Relaxed structures from a DFT study of interstitial Mn in Al2SbAs (P-4m2)

They can include metastable forms and reference structures, such as a clean host or a free molecule. Learned potentials proposed many of the starting structures, and made any amorphous part.

A periodic cell (Al24As12MnSb12, charge +1, atomic moments summing to 3.8 μB), relaxed in r2SCAN+rVV10 with forces of up to 0.18 eV/Å left:
49
Lattice="-4.1789 -8.3578 -5.9181 4.1789 -8.3578 5.9181 -8.3578 4.1789 5.9181" pbc="T T T"
As -6.249 -6.263 -2.96
As -2.08 -10.449 -2.945
As -2.074 -6.258 -2.933
Al -2.09 -12.547 -1.57
Al -6.246 -8.34 -1.609
Al -2.082 -8.346 -1.586
Al -6.236 -4.182 -1.611
Al -2.086 -4.156 -1.597
Sb -0.019 -16.682 0.024
Sb -4.187 -12.539 0.017
Sb 0.005 -12.527 0.014
Sb -4.171 -8.359 -0.001
Sb 0.003 -8.351 0.012
Sb -8.337 -4.161 -0.017
Sb -4.161 -4.191 0.001
Al 0.031 -14.595 1.624
Al -4.154 -10.442 1.585
Al -0.015 -10.438 1.604
Al -4.158 -6.274 1.589
Al 0.011 -6.274 1.618
Al -8.323 -6.248 1.631
Al -8.393 -2.077 1.586
Al -4.154 -2.101 1.569
Al -0.016 -2.069 1.631
As -6.276 -10.378 2.903
As -6.265 -2.193 2.894
As -2.093 -10.441 2.976
As 2.076 -10.438 2.965
As -6.24 -6.283 2.964
As -2.083 -6.266 2.965
As 2.085 -6.268 2.987
As -2.1 -2.094 2.978
Al -6.278 -0.172 4.233
Al -6.287 -12.381 4.28
Al -2.085 -8.352 4.327
Al 2.072 -8.368 4.326
Al -6.269 -8.347 4.339
Al -6.266 -4.218 4.339
Al -2.088 -4.188 4.33
Mn -6.256 2.142 5.583
Sb -0.004 -8.351 5.936
Sb -4.172 -8.345 5.924
Sb -4.171 -4.171 5.93
Sb -8.338 -0.002 5.919
Sb -4.192 0.017 5.891
Al -4.206 -6.26 7.525
Al 0.026 -6.268 7.527
Al -4.229 -2.077 7.507
As -2.088 -6.304 8.889

A periodic cell (Al24As12MnSb12, charge +1, atomic moments summing to 4 μB), relaxed in r2SCAN+rVV10:
49
Lattice="-4.1789 -8.3578 -5.9181 4.1789 -8.3578 5.9181 -8.3578 4.1789 5.9181" pbc="T T T"
As -6.262 -6.283 -2.928
Al -6.255 -8.369 -1.571
Al -2.159 -8.371 -1.643
Al -6.266 -4.198 -1.576
Al -2.082 -12.476 -1.529
Al -2.085 -4.272 -1.523
Sb -4.178 -12.555 0.036
Sb -8.338 -8.367 0.031
Sb -4.173 -8.37 0.032
Sb -0.062 -8.376 0.001
Sb -12.5 -4.183 0.042
Sb -8.337 -4.186 0.036
Sb -4.186 -4.186 0.029
Al -0.008 -14.634 1.628
Al -4.174 -10.457 1.617
Al -0.035 -10.5 1.64
Al -8.339 -6.275 1.617
Al -4.188 -6.276 1.612
Al -0.029 -6.246 1.631
Al -8.335 -2.103 1.623
Al -4.177 -2.107 1.625
Al 0.001 -2.097 1.616
As -6.242 -10.466 3.002
As -2.101 -10.463 2.995
As 2.101 -10.5 3.031
As -10.435 -6.285 2.966
As -6.262 -6.284 2.997
As -2.105 -6.299 2.981
As 2.094 -6.248 3.035
As -10.434 -2.101 2.965
As -6.255 -2.102 3.005
As -2.083 -2.09 2.976
Al -6.253 -8.371 4.345
Al -6.253 -4.195 4.338
Al -2.002 -4.19 4.269
Al -6.242 -0.013 4.349
Al -6.242 -12.548 4.359
Al -2.089 -8.377 4.351
Al 2.1 -8.382 4.432
Sb -8.333 -8.379 5.944
Sb -4.174 -8.375 5.948
Sb -4.088 -4.189 5.917
Sb -8.328 -0.002 5.943
Sb -0.018 -8.373 5.96
Al 0.014 -6.287 7.546
Al -4.125 -6.313 7.558
Mn -6.25 -4.187 7.57
Al -4.128 -2.068 7.561
As -2.059 -6.276 8.925

A periodic cell (Al24As12MnSb12, atomic moments summing to 3.4 μB), relaxed in r2SCAN+rVV10 with forces of up to 0.35 eV/Å left:
49
Lattice="-4.1789 -8.3578 -5.9181 4.1789 -8.3578 5.9181 -8.3578 4.1789 5.9181" pbc="T T T"
As -6.178 -6.263 -2.926
Al -2.022 -12.536 -1.607
Al -6.218 -8.355 -1.576
Al -2.025 -8.351 -1.592
Al -6.226 -4.177 -1.571
Al -2.044 -4.186 -1.571
Sb -4.12 -12.535 0.002
Sb -8.294 -8.361 0.031
Sb -4.117 -8.347 0.005
Sb -12.503 -4.167 0.022
Sb -8.311 -4.172 0.028
Sb -4.132 -4.16 0.021
Al 0.074 -14.614 1.606
Al -4.155 -10.434 1.599
Al 0.04 -10.444 1.593
Al -8.313 -6.264 1.61
Al -4.137 -6.258 1.597
Al 0.06 -6.265 1.604
Al -8.285 -2.091 1.627
Al -4.15 -2.07 1.611
Al 0.058 -2.081 1.607
As -2.054 -10.481 2.947
As -6.206 -10.434 2.993
As 2.096 -10.444 3.006
As -10.396 -6.259 2.974
As -6.215 -6.259 2.961
As -2.039 -6.267 2.966
As -10.382 -2.079 2.974
As -6.21 -2.084 2.996
As -2.044 -2.058 2.954
Al -2.042 -8.4 4.269
Al -6.215 -8.325 4.323
Al 2.14 -8.322 4.319
Al -6.21 -4.191 4.326
Al -2.041 -4.144 4.282
Al -6.228 -12.503 4.358
Al -6.206 -0.014 4.36
Sb -8.301 -8.353 5.925
Sb -4.125 -8.35 5.942
Sb 0.045 -8.337 5.917
Sb -8.298 -4.172 5.932
Sb -4.114 -4.191 5.939
Sb -8.313 0.008 5.938
Mn -2.062 -6.357 6.19
Al -4.098 -2.09 7.538
Al -4.166 -6.252 7.643
Al 0.092 -6.25 7.601
As -6.206 -2.081 8.87
As -2.027 -6.255 8.971

A periodic cell (Al24As12MnSb12, atomic moments summing to 3.3 μB), relaxed in r2SCAN+rVV10:
49
Lattice="-4.1789 -8.3578 -5.9181 4.1789 -8.3578 5.9181 -8.3578 4.1789 5.9181" pbc="T T T"
As -6.278 -6.266 -2.957
As -2.159 -10.551 -2.865
As -2.106 -6.151 -2.909
Al -2.073 -12.635 -1.562
Al -2.065 -8.364 -1.59
Al -6.286 -8.333 -1.56
Al -6.192 -4.169 -1.632
Al -2.067 -4.087 -1.555
Sb -8.344 -4.134 -0.108
Sb -4.176 -12.527 0.005
Sb -4.166 -8.334 -0.007
Sb 0.005 -8.344 0.023
Sb -8.375 -8.246 0.04
Sb -12.517 -4.174 0.018
Sb -4.163 -4.163 0.025
Al -0.011 -14.572 1.609
Al -4.17 -10.424 1.58
Al 0.005 -10.431 1.6
Al -4.168 -6.264 1.604
Al 0.002 -6.266 1.615
Al -8.355 -2.082 1.632
Al -4.191 -2.064 1.61
Al -0.038 -2.123 1.643
Al -8.382 -6.153 1.693
Mn -10.273 -4.183 1.786
As -6.279 -10.402 2.921
As -2.082 -10.431 2.958
As -2.082 -6.255 2.973
As -6.249 -6.235 2.972
As -6.268 -2.061 2.975
As -2.122 -2.063 2.99
Al -6.265 -12.502 4.238
Al 2.087 -8.361 4.299
Al -6.245 -8.335 4.305
Al -2.072 -8.345 4.329
Al -6.283 -4.152 4.323
Al -2.091 -4.165 4.327
Al -6.257 0.037 4.328
Sb -4.167 -8.365 5.915
Sb -8.327 -8.335 5.914
Sb 0.023 -8.345 5.924
Sb -4.184 -4.141 5.911
Sb -8.335 0.002 5.936
Al -4.183 -6.252 7.473
Al -0.011 -6.253 7.512
Al -4.183 -2.032 7.473
As -2.112 -6.259 8.855
As -6.25 -6.249 8.867
As -6.247 -2.117 8.868

A periodic cell (Al24As12MnSb12, charge -1, atomic moments summing to 2.3 μB), relaxed in r2SCAN+rVV10 with forces of up to 0.29 eV/Å left:
49
Lattice="-4.1789 -8.3578 -5.9181 4.1789 -8.3578 5.9181 -8.3578 4.1789 5.9181" pbc="T T T"
Al -4.183 -7.425 -3.557
As -6.303 -6.151 -2.999
Mn -4.182 -9.515 -2.177
Al -1.964 -12.535 -1.574
Al -6.263 -8.209 -1.641
Al -2.08 -8.219 -1.649
Al -6.261 -4.111 -1.618
Al -2.086 -4.107 -1.644
Sb -4.151 -12.424 -0.057
Sb -0.016 -8.392 -0.02
Sb -8.342 -8.306 -0.02
Sb -8.367 -4.108 -0.034
Sb -4.168 -4.085 -0.022
Sb 0.013 -12.801 0.104
Sb -4.157 -8.251 0.13
Al 0.004 -2.006 1.41
Al -0.002 -10.565 1.468
Al -0.005 -6.274 1.54
Al -4.172 -10.39 1.626
Al -8.347 -6.191 1.552
Al -4.191 -6.123 1.62
Al -8.359 -2.011 1.55
Al -4.196 -1.979 1.553
As -6.271 -10.381 2.934
As -2.054 -10.411 2.931
As -10.409 -6.3 2.938
As -2.079 -6.241 2.932
As -2.125 -2.119 2.933
As -10.411 -1.987 2.921
As -6.27 -2.022 2.927
As -6.285 -6.201 2.958
Al 2.061 -8.312 4.215
Al -6.262 -12.474 4.259
Al -6.377 -8.296 4.344
Al -2.096 -8.327 4.275
Al -2.089 -4.173 4.301
Al -6.289 -4.111 4.301
Al -6.257 0.063 4.291
Sb -4.194 -8.3 5.851
Sb 0.007 -8.262 5.865
Sb -4.182 -4.132 5.888
Sb -8.359 -0.006 5.871
Al -4.187 -6.23 7.47
Al -0.001 -6.17 7.459
Al -4.177 -2.044 7.483
As -6.287 -6.229 8.809
As -2.086 -6.211 8.827
As -6.283 -2.042 8.816
Sb -4.201 -4.114 11.68

A periodic cell (Al48As24MnSb24, atomic moments summing to 3.5 μB), relaxed in r2SCAN+rVV10:
97
Lattice="0 8.3578 11.8363 8.3578 -12.5367 0 8.3578 12.5367 0" pbc="T T T"
Sb 4.179 -4.173 0
Sb 8.357 -4.184 0
Sb 12.537 -4.189 0.002
Sb 8.351 -0.008 0
Sb 12.544 -0.009 0.004
Sb 8.352 4.188 0.009
Sb 12.537 4.186 0.001
Mn 2.088 2.082 0.099
Al 8.367 -6.256 1.614
Al 4.172 -2.097 1.609
Al 8.362 -2.096 1.595
Al 12.535 -2.1 1.596
Al 8.373 2.087 1.586
Al 12.528 2.088 1.585
Al 4.167 6.27 1.608
Al 8.36 6.279 1.597
Al 12.535 6.275 1.596
Al 8.369 10.442 1.606
Al 8.333 -10.439 1.664
Al 4.205 2.08 1.668
As 6.268 -6.265 2.957
As 10.447 -6.261 2.974
As 6.272 -2.089 2.954
As 10.447 -2.085 2.962
As 2.089 2.087 3.021
As 6.3 2.079 2.977
As 10.45 2.09 2.961
As 14.598 2.079 2.978
As 6.266 6.265 2.953
As 10.447 6.264 2.961
As 10.448 10.437 2.97
As 6.268 10.451 2.952
Al 6.273 -4.176 4.314
Al 10.449 -4.169 4.32
Al 2.093 -0.027 4.334
Al 6.272 -0.019 4.329
Al 10.449 0 4.319
Al 14.626 -0.018 4.329
Al 2.088 4.2 4.332
Al 6.269 4.185 4.313
Al 10.448 4.179 4.318
Al 14.63 4.187 4.314
Al 10.446 8.347 4.321
Al 6.268 8.359 4.306
Sb 8.361 -4.175 5.922
Sb 4.181 -0.002 5.921
Sb 8.365 -0.009 5.929
Sb 12.53 -0.008 5.929
Sb 4.183 4.178 5.916
Sb 8.353 4.188 5.913
Sb 12.54 4.183 5.913
Sb 16.71 4.174 5.916
Sb 4.177 8.36 5.915
Sb 8.351 8.354 5.911
Sb 12.539 8.355 5.91
Sb 8.356 12.533 5.919
Al 8.341 -6.274 7.501
Al 8.359 -2.095 7.526
Al 4.176 2.087 7.51
Al 8.345 2.096 7.499
Al 12.552 2.094 7.5
Al 4.197 6.268 7.502
Al 8.365 6.272 7.511
Al 12.533 6.271 7.508
Al 4.18 10.436 7.522
Al 8.367 10.441 7.504
Al 12.528 10.441 7.505
Al 8.36 14.621 7.511
As 10.447 2.144 8.847
As 2.088 6.201 8.843
As 6.261 -2.091 8.866
As 10.448 -2.1 8.923
As 6.265 2.092 8.875
As 6.276 6.263 8.877
As 10.449 6.279 8.878
As 14.62 6.266 8.877
As 6.276 10.448 8.864
As 10.446 10.442 8.88
As 6.271 14.625 8.878
As 10.446 14.61 8.875
Al 6.252 -0.005 10.213
Al 10.44 0.078 10.18
Al 2.088 4.143 10.243
Al 6.271 4.177 10.238
Al 10.45 4.205 10.244
Al 14.624 4.177 10.236
Al 2.1 8.265 10.168
Al 6.282 8.362 10.21
Al 10.45 8.359 10.237
Al 14.617 8.361 10.214
Al 6.284 12.528 10.217
Al 10.444 12.528 10.233
Sb 8.362 -4.174 11.824
Sb 8.345 0.006 11.835
Sb 4.184 8.357 11.828
Sb 4.182 12.526 11.833
Sb 8.353 16.725 11.834

A periodic cell (Al48As24MnSb24, charge +1, atomic moments summing to 3.7 μB), relaxed in r2SCAN+rVV10:
97
Lattice="0 8.3578 11.8363 8.3578 -12.5367 0 8.3578 12.5367 0" pbc="T T T"
Sb 4.18 -4.166 0.002
Sb 12.538 -4.192 0
Sb 8.352 -0.01 -0.001
Sb 12.54 -0.01 -0.001
Sb 8.351 4.189 0.001
Sb 12.542 4.186 -0.001
Sb 8.354 8.373 0.001
Mn 2.09 2.077 0.133
Al 8.366 -6.27 1.608
Al 4.169 -2.089 1.614
Al 8.357 -2.1 1.595
Al 12.536 -2.1 1.595
Al 8.37 2.088 1.582
Al 12.522 2.088 1.582
Al 4.168 6.266 1.609
Al 8.356 6.28 1.595
Al 12.537 6.277 1.595
Al 8.366 10.45 1.612
Al 8.315 -10.45 1.684
Al 4.219 2.087 1.681
As 6.27 -6.269 2.957
As 10.445 -6.262 2.969
As 6.267 -2.087 2.958
As 10.446 -2.087 2.957
As 2.087 2.089 3.019
As 6.303 2.085 2.987
As 10.445 2.089 2.958
As 14.588 2.085 2.987
As 6.264 6.268 2.956
As 10.446 6.265 2.954
As 6.267 10.449 2.957
As 10.445 10.442 2.971
Al 6.268 -4.178 4.321
Al 10.445 -4.168 4.327
Al 2.087 -0.029 4.348
Al 6.27 -0.018 4.34
Al 10.446 -0.001 4.318
Al 14.62 -0.019 4.34
Al 2.089 4.209 4.345
Al 6.269 4.193 4.33
Al 10.446 4.179 4.319
Al 14.624 4.193 4.33
Al 10.444 8.344 4.326
Al 6.266 8.359 4.321
Sb 8.358 -4.175 5.92
Sb 4.18 0 5.927
Sb 8.366 -0.006 5.923
Sb 12.526 -0.006 5.925
Sb 4.184 4.174 5.921
Sb 8.359 4.186 5.915
Sb 12.535 4.186 5.914
Sb 4.177 8.36 5.917
Sb 8.354 8.353 5.915
Sb 12.537 8.35 5.911
Sb 8.353 12.535 5.927
Sb 8.353 16.71 5.922
Al 8.335 -6.27 7.503
Al 8.35 -2.091 7.52
Al 4.177 2.089 7.52
Al 8.339 2.094 7.497
Al 12.554 2.094 7.499
Al 4.199 6.267 7.503
Al 8.36 6.27 7.516
Al 12.532 6.27 7.515
Al 4.184 10.443 7.52
Al 8.367 10.44 7.51
Al 12.526 10.439 7.507
Al 8.359 14.625 7.519
As 10.446 2.137 8.841
As 2.087 6.217 8.84
As 6.26 -2.09 8.866
As 10.445 -2.093 8.911
As 6.267 2.091 8.879
As 6.271 6.267 8.881
As 10.446 6.274 8.879
As 14.619 6.268 8.881
As 6.273 10.446 8.867
As 10.447 10.445 8.881
As 6.268 14.628 8.879
As 10.446 14.62 8.879
Al 6.258 -0.009 10.221
Al 10.446 0.079 10.179
Al 6.265 4.179 10.243
Al 14.624 4.179 10.243
Al 2.088 8.271 10.178
Al 6.277 8.365 10.221
Al 10.445 8.358 10.24
Al 14.613 8.366 10.221
Al 6.277 12.528 10.22
Al 10.445 12.534 10.241
Al 2.088 4.158 10.253
Al 10.446 4.198 10.251
Sb 8.357 -4.173 11.827
Sb 8.359 -0.011 11.828
Sb 8.354 4.166 11.835
Sb 4.178 8.361 11.828
Sb 4.178 12.527 11.827

A periodic cell (Al48As24MnSb24, charge +2, atomic moments summing to 4.4 μB), relaxed in r2SCAN+rVV10:
97
Lattice="0 8.3578 11.8363 8.3578 -12.5367 0 8.3578 12.5367 0" pbc="T T T"
Sb 8.35 -8.35 0.004
Sb 4.183 -0.004 0
Sb 8.354 -0.009 0
Sb 12.536 -0.01 -0.001
Sb 16.708 -0.002 -0.001
Mn 2.09 2.094 0.018
Sb 4.185 4.184 0.002
Sb 8.356 4.194 0.005
Sb 12.536 4.194 0.007
Al 8.366 -6.243 1.624
Al 4.168 -2.106 1.625
Al 8.358 -2.099 1.593
Al 12.534 -2.098 1.595
Al 8.387 2.091 1.579
Al 12.505 2.089 1.579
Al 4.168 6.292 1.622
Al 8.357 6.285 1.598
Al 12.534 6.286 1.599
Al 8.366 10.43 1.622
Al 8.218 -10.447 1.676
Al 4.316 2.088 1.677
As 2.088 2.093 2.913
As 6.269 -6.262 2.958
As 10.446 -6.253 2.971
As 6.27 -2.084 2.955
As 10.445 -2.084 2.954
As 6.347 2.086 3.02
As 10.445 2.09 2.965
As 14.545 2.088 3.019
As 6.265 6.274 2.957
As 10.445 6.266 2.956
As 10.444 10.438 2.97
As 6.265 10.451 2.955
Al 6.268 -4.171 4.322
Al 10.446 -4.156 4.329
Al 2.087 -0.017 4.315
Al 10.447 -0.002 4.317
Al 2.087 4.203 4.317
Al 6.276 4.21 4.34
Al 10.445 4.184 4.32
Al 14.614 4.21 4.342
Al 10.444 8.34 4.33
Al 6.265 8.365 4.323
Al 6.276 -0.032 4.355
Al 14.612 -0.032 4.352
Sb 8.36 -4.171 5.92
Sb 4.17 0.015 5.913
Sb 8.375 -0.006 5.931
Sb 12.517 -0.008 5.934
Sb 4.176 4.167 5.907
Sb 8.363 4.197 5.921
Sb 12.527 4.195 5.922
Sb 4.174 8.369 5.921
Sb 8.352 8.355 5.912
Sb 12.538 8.354 5.91
Sb 8.361 12.55 5.909
Sb 8.358 16.702 5.907
Al 8.331 -6.273 7.488
Al 8.335 -2.091 7.524
Al 4.176 2.091 7.519
Al 8.33 2.1 7.492
Al 12.562 2.099 7.494
Al 4.201 6.266 7.488
Al 8.359 6.279 7.521
Al 12.532 6.279 7.519
Al 4.199 10.445 7.527
Al 8.38 10.45 7.494
Al 12.514 10.448 7.493
Al 8.36 14.626 7.518
As 10.445 2.166 8.828
As 2.087 6.195 8.824
As 6.249 -2.084 8.863
As 10.444 -2.089 8.925
As 6.267 2.091 8.88
As 6.263 6.27 8.878
As 10.445 6.284 8.878
As 14.626 6.269 8.878
As 6.287 10.453 8.862
As 10.447 10.453 8.878
As 6.269 14.628 8.88
As 10.446 14.619 8.875
Al 6.241 -0.008 10.217
Al 10.445 0.13 10.166
Al 6.264 4.181 10.239
Al 14.624 4.182 10.24
Al 2.087 8.23 10.165
Al 6.29 8.371 10.211
Al 10.445 8.366 10.235
Al 14.6 8.371 10.212
Al 6.294 12.528 10.216
Al 10.446 12.538 10.238
Al 2.087 4.146 10.256
Al 10.445 4.218 10.255
Sb 4.182 4.193 11.833
Sb 8.351 4.169 11.829
Sb 12.539 4.171 11.831
Sb 8.351 16.728 11.831

A periodic cell (Al24As12MnSb12, charge +1, atomic moments summing to 4 μB), relaxed in r2SCAN+rVV10:
49
Lattice="-4.1789 -8.3578 -5.9181 4.1789 -8.3578 5.9181 -8.3578 4.1789 5.9181" pbc="T T T"
As -6.24 -6.272 -2.95
Al -1.974 -8.362 -1.692
Al -2.07 -12.55 -1.601
Al -6.231 -8.368 -1.625
Al -6.223 -4.182 -1.607
Al -2.055 -4.183 -1.603
Sb -4.062 -8.367 -0.055
Sb -4.155 -12.545 -0.004
Sb 0 -12.55 0.012
Sb -8.307 -4.181 -0.008
Sb -4.141 -4.184 -0.004
Al 0.021 -14.639 1.595
Al -4.098 -10.476 1.6
Al 0.038 -10.461 1.594
Mn -6.225 -8.363 1.596
Al -8.365 -6.253 1.594
Al -4.106 -6.253 1.598
Al 0.028 -6.272 1.58
Al -8.333 -2.096 1.582
Al -4.14 -2.094 1.58
Al 0.014 -2.087 1.574
As -10.441 -6.295 2.944
As -10.418 -2.08 2.94
As -6.234 -2.103 2.931
As -6.233 -10.479 2.993
As -2.036 -10.445 2.97
As -6.238 -6.253 2.996
As -2.043 -6.282 2.96
As -2.061 -2.103 2.958
Al -6.317 -0.005 4.237
Al -2.044 -8.36 4.32
Al 2.113 -8.37 4.31
Al -2.055 -4.188 4.306
Al -6.239 -12.612 4.358
Al -6.234 -8.369 4.413
Al -6.236 -4.115 4.356
Sb -8.339 -12.532 5.909
Sb -4.114 -8.357 5.933
Sb 0.038 -8.364 5.917
Sb -8.333 -4.194 5.919
Sb -4.133 -4.194 5.914
Sb -8.327 -0.005 5.916
Sb -4.221 -0.015 5.874
Al -4.163 -6.269 7.517
Al 0.042 -6.277 7.501
Al -4.194 -2.13 7.525
As -6.24 -6.276 8.877
As -2.052 -6.268 8.851
As -6.26 -2.098 8.88

A periodic cell (Al24As12MnSb12, charge +1, atomic moments summing to 3.8 μB), relaxed in r2SCAN+rVV10 with forces of up to 0.37 eV/Å left:
49
Lattice="-4.1789 -8.3578 -5.9181 4.1789 -8.3578 5.9181 -8.3578 4.1789 5.9181" pbc="T T T"
As -2.105 -10.484 -2.913
As -6.253 -6.442 -2.89
As -2.083 -6.308 -2.923
Al -2.111 -12.566 -1.562
Al -2.093 -8.393 -1.568
Al -2.096 -4.223 -1.558
Al -6.287 -8.506 -1.513
Al -6.29 -4.289 -1.521
Sb -4.176 -8.373 0.028
Sb -0.003 -8.367 0.021
Sb -8.38 -4.234 0.044
Sb -4.183 -4.218 0.032
Sb -0.004 -4.208 0.029
Sb 0.005 -0.051 0.008
Sb 0.016 -12.56 0.055
Al 0.025 -14.729 1.632
Al -8.376 -6.315 1.638
Al -4.196 -6.293 1.633
Al -0.005 -6.286 1.625
Al -8.351 -2.145 1.63
Al -4.203 -2.131 1.621
Al -0.005 -2.127 1.621
Al -4.211 -10.402 1.664
Al 0.012 -10.396 1.653
Mn -2.142 -12.491 1.824
As -6.297 -10.48 3.015
As 2.083 -10.483 3.015
As -6.283 -6.298 2.998
As -2.094 -6.287 2.986
As 2.071 -6.296 3.01
As -2.098 -2.159 2.975
As -6.271 -2.13 2.992
As -2.089 -10.358 3.066
Al -6.265 -12.588 4.346
Al -6.233 -8.38 4.336
Al -2.176 -4.217 4.322
Al -6.28 -0.046 4.35
Al 2.084 -8.389 4.351
Al -2.112 -8.286 4.417
Al -6.269 -4.209 4.356
Sb 0.004 -8.4 5.946
Sb -4.204 -8.394 5.987
Sb -4.201 -4.21 5.982
Sb -0.067 -4.203 5.969
Sb -4.205 -0.04 5.96
Al -0.015 -6.362 7.567
Al -4.196 -6.299 7.564
Al -4.202 -2.113 7.559
As -2.095 -6.316 8.912

A periodic cell (Al24As12MnSb12, charge +2, net moment 5 μB), relaxed in HSE06:
49
Lattice="-4.1789 -8.3578 -5.9181 4.1789 -8.3578 5.9181 -8.3578 4.1789 5.9181" pbc="T T T"
As -2.09 -10.466 -2.948
As -6.356 -6.269 -2.889
Al -2.106 -12.563 -1.612
Al -6.266 -8.391 -1.576
Al -2.092 -8.384 -1.608
Al -2.099 -4.156 -1.616
Al -6.26 -4.135 -1.604
Sb -4.171 -12.523 0.009
Sb -8.343 -8.359 0.025
Sb -4.172 -8.357 0
Sb -0.008 -8.355 -0.011
Sb -8.369 -4.165 -0.001
Sb -4.178 -4.185 -0.012
Sb -0.022 -4.18 -0.005
Sb -0.01 -0.001 0.002
Al -4.156 -10.439 1.594
Al 0.021 -10.425 1.596
Al -8.392 -6.272 1.602
Al -4.147 -6.268 1.573
Al -0.021 -6.27 1.583
Al -4.129 -2.096 1.571
Al 0.013 -2.111 1.609
Al -0.145 -14.628 1.684
Al -8.218 -2.083 1.689
As -2.074 -10.444 2.938
As 2.071 -6.268 2.945
As -6.262 -6.187 2.901
As -10.45 -2.09 2.918
As -6.267 -10.447 2.996
As 2.088 -10.43 2.965
As -2.089 -6.268 2.965
As -6.171 -2.09 3.01
As -2.071 -2.094 2.959
Al -6.284 -12.662 4.229
Al -6.263 -8.23 4.227
Al -2.063 -8.367 4.287
Al 2.067 -8.331 4.3
Al -2.07 -4.181 4.315
Al -6.25 -4.173 4.364
Al -6.264 -0.011 4.368
Mn -6.27 -10.443 5.933
Sb -8.352 -8.363 5.917
Sb -4.167 -8.366 5.907
Sb 0 -8.364 5.915
Sb -4.144 -4.175 5.93
Al -4.219 -6.26 7.508
Al -0.01 -6.268 7.476
Al -4.204 -2.092 7.527
As -2.102 -6.352 8.826

A periodic cell (Al24As12MnSb12, charge +1, net moment 4 μB), relaxed in HSE06:
49
Lattice="-4.1789 -8.3578 -5.9181 4.1789 -8.3578 5.9181 -8.3578 4.1789 5.9181" pbc="T T T"
As -2.088 -10.449 -2.955
As -6.306 -6.272 -2.932
As -2.089 -6.265 -2.91
Al -2.09 -12.55 -1.62
Al -6.265 -8.373 -1.589
Al -2.085 -8.385 -1.581
Al -6.264 -4.156 -1.617
Al -2.098 -4.149 -1.584
Sb -4.167 -12.527 -0.007
Sb -8.352 -8.352 0.005
Sb -4.178 -8.362 0.007
Sb 0.004 -8.363 0.007
Sb -8.36 -4.169 -0.02
Sb -4.192 -4.178 0
Sb -0.011 -4.17 0.01
Al -4.172 -10.45 1.593
Al 0.019 -10.448 1.597
Al -8.382 -6.258 1.587
Al -4.162 -6.267 1.58
Al -0.01 -6.268 1.588
Al -4.162 -2.089 1.583
Al 0.01 -2.082 1.601
Al -0.047 -14.612 1.675
Al -8.312 -2.101 1.674
As -2.08 -10.447 2.938
As -6.27 -6.219 2.917
As -6.268 -10.453 2.977
As -2.088 -6.268 2.959
As -6.229 -2.089 2.985
As -2.081 -2.088 2.954
Al -6.265 -12.622 4.243
Al -6.274 -8.282 4.245
Al -2.074 -8.368 4.293
Al 2.081 -8.338 4.3
Al -6.26 -4.175 4.343
Al -2.077 -4.178 4.312
Al -6.275 -0.004 4.343
Sb -8.357 -12.525 5.906
Sb -8.352 -8.362 5.906
Sb -4.174 -8.378 5.898
Sb 0.003 -8.363 5.909
Sb -4.158 -4.18 5.92
Mn -6.269 -10.454 6.031
Al -4.207 -6.278 7.493
Al 0.001 -6.268 7.477
Al -4.186 -2.088 7.509
As -2.097 -6.325 8.827
As -6.262 -6.262 8.88
As -6.271 -2.088 8.859

A periodic cell (Al24As12MnSb12, net moment 3 μB), relaxed in HSE06:
49
Lattice="-4.1789 -8.3578 -5.9181 4.1789 -8.3578 5.9181 -8.3578 4.1789 5.9181" pbc="T T T"
As -2.09 -10.447 -2.955
As -6.303 -6.274 -2.948
As -2.082 -6.268 -2.916
Al -2.096 -12.544 -1.62
Al -6.269 -8.37 -1.596
Al -2.085 -8.378 -1.586
Al -6.263 -4.163 -1.625
Al -2.092 -4.157 -1.594
Sb -4.176 -12.531 -0.002
Sb -8.35 -8.352 0.012
Sb -4.182 -8.359 0.005
Sb 0.005 -8.357 0.008
Sb -8.355 -4.176 -0.02
Sb -4.187 -4.181 -0.008
Sb -0.002 -4.173 0.005
Al -4.179 -10.45 1.599
Al 0.015 -10.441 1.604
Al -8.378 -6.258 1.595
Al -4.165 -6.265 1.585
Al -0.011 -6.265 1.593
Al -4.156 -2.091 1.58
Al 0.012 -2.085 1.6
Al -0.032 -14.606 1.662
Al -8.311 -2.109 1.669
As -2.086 -10.446 2.939
As -6.267 -6.215 2.928
As -6.267 -10.454 2.989
As 2.091 -10.44 2.967
As -2.092 -6.267 2.964
As -6.22 -2.091 2.975
As -2.079 -2.088 2.953
Al -6.26 -12.625 4.242
Al -2.079 -8.368 4.296
Al -6.284 -8.284 4.25
Al 2.086 -8.335 4.298
Al -6.26 -4.17 4.337
Al -2.086 -4.176 4.314
Al -6.266 -0.012 4.336
Sb -8.352 -12.53 5.904
Sb -4.179 -8.375 5.904
Sb 0.004 -8.362 5.905
Sb -8.362 -8.35 5.908
Sb -4.166 -4.18 5.928
Mn -6.267 -10.453 6.007
Al -4.211 -6.277 7.503
Al -0.005 -6.273 7.486
Al -4.18 -2.087 7.52
As -2.099 -6.334 8.834
As -6.271 -2.083 8.861
